{"compound": "Bi2Ge2Te", "system": "free-standing 2D crystal", "method": "PBEsol", "mean nearest-neighbour (NN) spacing [Å]": 2.684, "thickness t measured between outermost atomic centres [Å]": 8.040, "a-axis lattice constant [Å]": 4.087, "mean distance between the bismuth site and the 3 closest atoms [Å]": 2.725}
{"compound": "Sc2Te3", "system": "free-standing 2D crystal, uniaxial ε = -2% along the shortest lattice translation", "method": "PBE", "mean nearest-neighbour (NN) spacing [Å]": 2.879, "thickness t measured between outermost atomic centres [Å]": 6.960, "smallest first-neighbour distance of tellurium [Å]": 2.837, "distance from Te to its farthest first-shell neighbor [Å]": 3.079, "resulting in-plane strain in the transverse direction [%]": 0.435}
{"compound": "BiSbTe3", "system": "free-standing 2D crystal, biaxially strained in plane by +1.6%", "method": "PBEsol", "mean nearest-neighbour (NN) spacing [Å]": 3.054, "thickness t measured between outermost atomic centres [Å]": 7.307, "smallest first-neighbour distance of bismuth [Å]": 3.050, "distance from Bi to its farthest first-shell neighbor [Å]": 3.234}
{"compound": "AlCu", "space_group": "R-3m", "system": "-3% biaxial strain in the (0001) plane, other dimensions held", "method": "PBEsol", "mean nearest-neighbour (NN) spacing [Å]": 2.552, "smallest first-neighbour distance of aluminum [Å]": 2.552, "distance from Al to its farthest first-shell neighbor [Å]": 2.666}
{"compound": "hexagonal O8Pb6Si", "space_group": "#186", "system": "using the Sn6SiO8 cell parameters", "method": "PBEsol", "mean nearest-neighbour (NN) spacing [Å]": 1.995, "mean distance between the lead site and the 2 closest atoms [Å]": 2.180}
{"compound": "trigonal ReS2Se2V", "space_group": "#156", "system": "using the TaReS2Se2 cell parameters", "method": "PBE+D3(BJ)", "mean nearest-neighbour (NN) spacing [Å]": 2.425, "mean distance between the vanadium site and the 6 closest atoms [Å]": 2.436}
{"compound": "Li2TaNbO6", "space_group": "R3", "system": "+3% uniaxial strain along [0001], other dimensions held", "method": "PBE", "mean nearest-neighbour (NN) spacing [Å]": 1.944, "smallest first-neighbour distance of oxygen [Å]": 1.896, "distance from O to its farthest first-shell neighbor [Å]": 2.328}
{"compound": "rhombohedral ordered CdSe0.5Te0.5", "space_group": "#166", "system": "using the Sn2SeTe cell parameters", "method": "PBEsol", "mean nearest-neighbour (NN) spacing [Å]": 3.019, "mean distance between the cadmium site and the 6 closest atoms [Å]": 3.054}